[AM05] Ti4Cu2O (space group Fd-3m): density of electronic states g(E) within roughly 0.4 eV on either side of the Fermi level = 0.964 states/eV per atom, spin polarization around the Fermi energy = -0.80 %, maximum local spin moment = 0.050 μ_B
[BEEF-vdW] BaAuGe (space group P2_13), Pt_Au, dopant: Pt, 25%: density of electronic states g(E) within roughly 0.4 eV on either side of the Fermi level = 0.478 states/eV per atom
[HSE06 hybrid DFT] Rh3Se8 (space group R-3), Ni_Rh, site fraction 1/9: density of electronic states g(E) within roughly 0.4 eV on either side of the Fermi level = 0.206 states/eV per atom, spin polarization around the Fermi energy = -7.52 %, total spin moment per cell = 1.94 μ_B, maximum local spin moment = 1.419 μ_B
[rev-vdW-DF2] Zr2TaSeS4Te (space group Cm): density of electronic states g(E) within roughly 0.4 eV on either side of the Fermi level = 0.403 states/eV per atom
[HSE06 hybrid DFT] Pt2SnSb3 (space group Pm), Pb_Sb (site 3 of 3), dopant: Pb, 16.7%: density of electronic states g(E) within roughly 0.4 eV on either side of the Fermi level = 0.244 states/eV per atom
[HSE12] TiNb3C2N2 (space group R3m), neutral V_Ti, 32-atom supercell: density of electronic states g(E) within roughly 0.4 eV on either side of the Fermi level = 0.224 states/eV per atom
[N12] Y2Ni3AlSi4 (space group P-4m2), neutral V_Si (site 1 of 3), 30-atom supercell: density of electronic states g(E) within roughly 0.4 eV on either side of the Fermi level = 0.402 states/eV per atom
[r2SCAN meta-GGA] CrW5Pt2 (space group P-4m2): density of electronic states g(E) within roughly 0.4 eV on either side of the Fermi level = 0.803 states/eV per atom, spin polarization around the Fermi energy = -4.25 %, maximum local spin moment = 2.227 μ_B
[r²SCAN+D3(BJ)] Sc2ZrAlC (space group P4/mmm), neutral V_Sc, 30-atom supercell: density of electronic states g(E) within roughly 0.4 eV on either side of the Fermi level = 0.354 states/eV per atom
[r2SCAN meta-GGA] PtAu3 (space group C2/m), neutral H interstitial, 32-atom cell: density of electronic states g(E) within roughly 0.4 eV on either side of the Fermi level = 0.258 states/eV per atom
[r2SCAN meta-GGA] Hf3Nb2Mo3C4 (space group P3m1), Fe_Mo (site 2 of 3), site fraction 1/12: density of electronic states g(E) within roughly 0.4 eV on either side of the Fermi level = 0.631 states/eV per atom, spin polarization around the Fermi energy = 0.91 %, total spin moment per cell = 4.169 μ_B, maximum local spin moment = 3.226 μ_B
[DFT (PBEsol)] LaHfP2 (space group R-3m), neutral Hf_La, 28-atom supercell: density of electronic states g(E) within roughly 0.4 eV on either side of the Fermi level = 0.376 states/eV per atom
[MS-PBEl] Nb3Al5 (space group P4/mmm), Fe substituting for Al (next to 6 Al and 6 Nb), 1 in 20: density of electronic states g(E) within roughly 0.4 eV on either side of the Fermi level = 0.426 states/eV per atom, spin polarization around the Fermi energy = -7.30 %, maximum local spin moment = 2.424 μ_B
[OFR2] KCr4O8 (space group I4/m), Fe_Cr, dopant: Fe, 25%: density of electronic states g(E) within roughly 0.4 eV on either side of the Fermi level = 0.329 states/eV per atom, spin polarization around the Fermi energy = 50.69 %, total spin moment per cell = 8.997 μ_B, maximum local spin moment = 2.377 μ_B
[r2SCAN meta-GGA] IrCuAl2 (space group Cmme), Pb_Ir, site fraction 1/8: density of electronic states g(E) within roughly 0.4 eV on either side of the Fermi level = 0.262 states/eV per atom
[N12] cubic palladium diselenide, Ge_Pd, site fraction 1/8: density of electronic states g(E) within roughly 0.4 eV on either side of the Fermi level = 0.561 states/eV per atom